- the reaction SiH2CH3* → CH3* + SiH2* on Si-terminated MnP-type RhSi(011) (axes b < a < c): rev-vdW-DF2 (remark: this method missed its lab check) barrier height from the adsorbed reactant to the transition state 0.80 eV
- loss of one H atom from adsorbed SiH3Cl to the surface, forming SiH2Cl* and H*, on Si-terminated Mo3Si(110): RPBE//rev-vdW-DF2 (remark: the top lies below the separated reactants or products) barrier height from the adsorbed reactant to the transition state 0.16 eV, transition-state energy relative to the gas-phase reactant -0.73 eV
- the reaction MoF2* → MoF* + F* on Mo(111): r2SCAN+rVV10//rev-vdW-DF2 (remark: the same calculation in rev-vdW-DF2 missed its lab check) barrier height from the adsorbed reactant to the transition state 0.38 eV
- elementary step CCN* + * → CN* + C* on Ru(0001): RPBE//rev-vdW-DF2 barrier height from the adsorbed reactant to the transition state 1.12 eV
- CH2N* → CH2* + N* on Ni/Si-terminated NiSi(111): rev-vdW-DF2 (remark: this method missed its lab check) barrier height from the adsorbed reactant to the transition state 1.57 eV
- the reaction HBr* → Br* + H* on W(110): optB88-vdW//rev-vdW-DF2 (remark: the same calculation in rev-vdW-DF2 missed its lab check; the saddle is mainly another motion than the bond's breaking) barrier height from the adsorbed reactant to the transition state 0.07 eV, transition-state energy relative to the gas-phase reactant -0.39 eV
- dissociation of adsorbed AlH3(N(CH3)3) into adsorbed AlH3 and adsorbed N(CH3)3 on Al-terminated RuAl(100): rev-vdW-DF2 (remark: this method missed its lab check) barrier height from the adsorbed reactant to the transition state 0.75 eV, transition-state energy relative to the gas-phase reactant -1.35 eV
- the reaction CH3CH2CH3* → CH3CHCH3* + H* on Si-terminated C54-TiSi2(111): RPBE//rev-vdW-DF2 (remark: the reactant is unbound in this method, so this means little) barrier height from the adsorbed reactant to the transition state 1.83 eV